Mg on Zr's site in amorphous Ni50Zr50, mean over sites by RPBE on r2SCAN geometries (remark: not checked against measurements; a learned potential made the glass; only 2 sites gave a value; sites were chosen for an easy hop of the host's atom) → binding energy with an adjacent zirconium vacancy, positive when binding is favorable 0.01 eV, vacancy-mediated migration barrier into an adjacent Zr vacancy 0.20 eV
tungsten in place of an zirconium atom in amorphous Zr₄₁Si₁₁N₄₈, averaged over the different sites by r²SCAN (remark: not checked against measurements; a learned potential made the glass; sites were chosen for an easy hop of the host's atom) → binding energy with an adjacent zirconium vacancy, positive when binding is favorable 0.19 eV, Q − Q_self for the vacancy hop, with Zr as the self-diffusing atom (barrier difference less binding) -0.32 eV
P on Zr's site in amorphous ZrB2, mean over sites by RPBE on r2SCAN geometries (remark: not checked against measurements; a learned potential made the glass; some hops differ from the host atom's; sites were chosen for an easy hop of the host's atom) → binding energy with an adjacent zirconium vacancy, positive when binding is favorable 0.36 eV, Q − Q_self for the vacancy hop, with Zr as the self-diffusing atom (barrier difference less binding) -1.13 eV
Re on Zr's site in amorphous Ru50Zr50, mean over sites by r²SCAN (remark: not checked against measurements; a learned potential made the glass; only 1 site gave a value; sites were chosen for an easy hop of the host's atom) → binding energy with an adjacent zirconium vacancy, positive when binding is favorable -0.08 eV, vacancy-mediated migration barrier into an adjacent Zr vacancy 0.81 eV
hafnium in place of an zirconium atom in amorphous Cu₅₀Zr₅₀, averaged over the different sites by RPBE on r2SCAN geometries (remark: not checked against measurements; a learned potential made the glass; only 1 site gave a value; sites were chosen for an easy hop of the host's atom) → binding energy with an adjacent zirconium vacancy, positive when binding is favorable -0.06 eV, vacancy-mediated migration barrier into an adjacent Zr vacancy 0.41 eV